DFT results

crystal & functional & remark & result \\
\hline
decomposition of surface-bound RuH(PF3)4 to surface-bound Ru(PF3)4 and hydrogen adatom on Ru(0001) & harmonic transition-state theory on rev-vdW-DF2 & this method missed its lab check on barriers; the barrier may be too low, as DFT didn't follow the whole path & lg(k_rev/s⁻¹) at 300 °C, site-normalised, unit coverages 5.2 \\
decomposition of surface-bound Al(CH3)2F to surface-bound Al(CH3)2 and fluorine adatom on Mo(110) & harmonic transition-state theory on rev-vdW-DF2 & this method missed its lab check on barriers & lg(k_rev/s⁻¹) at 300 °C, site-normalised, unit coverages 11.3; base-10 logarithm of the reactive sticking coefficient at 300 °C 0.0 \\
SiClI_ads → SiCl_ads + I_ads on silicon-terminated tetragonal MoSi2(112) & harmonic transition-state theory on RPBE//rev-vdW-DF2 & the surface itself rearranges & lg(k_rev/s⁻¹) at 300 °C, site-normalised, unit coverages 7.8 \\